DFT results

Compound  Space group  Method  Remark  Result  measured
Pd8Se2S  C2/m  r2SCAN  -  mean Bader charge on palladium atoms 0.07 e; mean Bader charge on selenium atoms -0.11 e; mean Bader charge on sulfur atoms -0.35 e  -
CsLiMnSe2  I-4m2  r²SCAN+rVV10  -  E_f -1.3 eV atom⁻¹  -
AgMnO3  Cmmm  r²SCAN+U  -  density of states at the Fermi level 0.28 per eV per atom  -
RbPdTe  C2/m  r²SCAN+rVV10  -  volume 32 A^3/atom  -
HfCo6P4  P-6m2  r2SCAN  -  μ0M 0.36 T; spin polarization at the Fermi level 41 %  -
SrZnF5  C2/c  r2SCAN  -  E_f -2.9 eV atom⁻¹  -
Hf6C5  C2/m  r2SCAN  -  stiffness matrix element C11 421 GPa; stiffness matrix element C12 93.1 GPa; stiffness matrix element C13 102 GPa; stiffness matrix element C22 432 GPa; stiffness matrix element C23 101 GPa; stiffness matrix element C33 436 GPa  -
PdVTe4  Cm  r²SCAN+rVV10  -  bulk modulus B 36 GPa  -
Cu3Mg3(AsO4)4  P21/c  r²SCAN+U  -  depth of the other spin channel's band edge below the valence band maximum 0.09 eV; width of the fully spin-polarized energy window above the CBM 0.13 eV  -
KPdPaS3  Cmcm  r2SCAN  -  E_f -1.6 eV atom⁻¹  -
AgS3Br  P-1  r²SCAN+rVV10  -  electric field gradient Vzz at Ag 1.27 ×10²¹ V/m²; EFG asymmetry parameter η at the Ag site 0.26; electric field gradient Vzz at Br 6.83 ×10²¹ V/m²; EFG asymmetry parameter η at the Br site 0.96; Br NQCC (absolute value) 51.0 MHz; position of the highest-frequency peak in the bromine NQR spectrum 29.1 MHz  -
V12Zn3Si  Pmmm  r2SCAN  -  mean Bader charge on vanadium atoms 0.40 e; mean Bader charge on zinc atoms -1.11 e; mean Bader charge on silicon atoms -1.50 e  -
Cs2CdSnF6  P4/mmm  r2SCAN  -  energy above hull (E_hull) 75 meV/atom; cohesive energy 3.74 eV atom⁻¹; mass per unit volume 5.17 g/cm^3; ΔHf (incl. SOC) -2.642 eV atom⁻¹  -
NiTeS2  R-3m  r2SCAN  -  reflectivity (450 nm) 52 %; reflectivity (550 nm) 53 %; reflectivity (633 nm) 55 %; reflectivity (650 nm) 56 %  -
wurtzite aluminium arsenide  -  r2SCAN  -  computed direct-gap volume deformation potential aV -3.76 eV; B 75.8 GPa  AlAs (zincblende, F-43m): bulk modulus = 74 GPa
MgPdBi  F-43m  r2SCAN  metallic, and in good metals electrons carry most of the heat  κe (Wiedemann–Franz, 300 K) 66 W m⁻¹ K⁻¹; Pugh ratio (K/G) 2.87; longitudinal acoustic velocity 3.71 km/s; speed of sound (transverse waves) 1.81 km/s; average elastic wave velocity vm 2.03 km/s; θD 214 K; minimum lattice thermal conductivity 0.51 W m⁻¹ K⁻¹  -